First-principles data

## RuCo6Ag3 [P3m1]
MACE-MPA-0 (machine-learned potential) results
volume: 14 Å³ per atom

## Al3 B2 N6 Y1 [#156], at 10 GPa
SCAN results
volume: 10 Å³ per atom

## Mo4 S1 Sn1 Te9 [#8]
HSE06 hybrid DFT results
calculated band gap: 0.0 eV

## Al6 As1 N1 P4 [#156]
CHGNet 0.3.0 (machine-learned potential) results
volume: 19 Å³ per atom

## YbCuIn₅ intermetallic [#123]
MACE-MPA-0 (machine-learned potential) results
shear modulus (Hill average): 19.78 GPa
Young's modulus (Hill average): 52.07 GPa
elastic constant C11: 74.20 GPa
elastic constant C12: 33.54 GPa
elastic constant C13: 35.25 GPa
elastic constant C33: 68.15 GPa

## AgAu₆In₂ intermetallic [#12]
r2SCAN meta-GGA results
volume: 18 Å³ per atom

## scandium indium sulfide (ScInS₂) [#166]
DFT (PBEsol) results
remark: doubtful: the gap is so narrow that the bands may be inverted
mean electron mass: 0.94 electron masses

## Rh₅RuAl₆ intermetallic [#65]
HSE06 hybrid DFT results
calculated band gap: 0.0 eV

## GePb8C3 [P3m1], +1% biaxial strain in the (0001) plane
r2SCAN+rVV10 results
density of states within about 0.4 eV of the Fermi level: 0.400 states/eV per atom
energy relative to the unstrained cell: 1.336 meV/atom
mean in-plane stress, positive in tension: 1.037 GPa

## MoCo₂Al₃ intermetallic [#123]
SevenNet-0 (machine-learned potential) results
remark: doubtful: it relaxed to a cell whose proportions differ from the given one's by over 8%; without LO-TO splitting
top optical phonon: 368 cm⁻¹

## Al1 Ga3 O14 Si4 [#1]
SevenNet-0 (machine-learned potential) results
bulk modulus: 111 GPa

## hexagonal Ga₂S₃
evGW@r2SCAN results
calculated band gap: 3.8 eV
measured: Ga2S3 (Cc): band gap = 2.8 eV